DFT results

the reaction (CH3)2NNH2* → CH3N(CH2)NH2* + H* on Ru(0001) precovered with 2.9 CH2CHCH2 per nm², 1.02 nm² cell | RPBE//rev-vdW-DF2 (remark: any barrier to entering the layer is left out) | energy of the transition state relative to the gas-phase reactant: 1.53 eV